Task: estimate the r²SCAN result for a neutral missing Cu atom in InCu₆O₈Cl (space group Fm3̄m, #225) (32 atoms per supercell, pure elements as reference).
Answer: formation energy 2.78 eV

Task: estimate the r2SCAN+SOC result for the (100) face of AlCsTe₂ (space group C2/c, #15) (11.1 Å thick) (remark: doubtful: it includes the strain energy of another functional's geometry).
Answer: surface energy 0.18 J/m²

Q: What does HISS give for Ru at the Hf position (15-fold site) in AlHf₃N (space group Cmcm, #63) (1 in every 18 substituted)?
A: The density of states within about 0.4 eV of the Fermi level is 0.349 states/eV per atom.

Task: estimate the SevenNet-0+D3(BJ) (machine-learned potential) result for N at the O position (3-fold site) in BiLuO₄ (space group C2/c, #15) (1 in every 16 substituted).
Answer: substitution energy 4.45 eV

Q: What does GGA-PBEsol give for the (11-20) surface of HfTa2NbN4 (space group P3m1) (7.5 Å film)?
A: The surface energy is 2.83 J/m².

Q: What does r²SCAN give for the (100) face of HfNi₂Ge₂ (space group P4/nmm, #129) (7.5 Å thick)?
A: The density of states within about 0.2 eV of the Fermi level is 0.573 states/eV per atom.

Task: estimate the GGA-PBEsol result for Cu2HgGeS2Te2 (space group Fmm2).
Answer: density of states within about 0.2 eV of the Fermi level 0.117 states/eV per atom, shear modulus (Hill average) 21.79 GPa, Young's modulus (Hill average) 58.57 GPa, Poisson's ratio (Hill average) 0.344, longitudinal speed of sound in a polycrystal 3.799 km/s and transverse speed of sound in a polycrystal 1.853 km/s

Q: What does r2SCAN+rVV10 give for a neutral missing Se atom in MoNbS₂Se₂ (space group P6̄m2, #187) (24 atoms per supercell, pure elements as reference) (remark: doubtful: it includes the strain energy of another functional's geometry)?
A: The formation energy is 3.15 eV.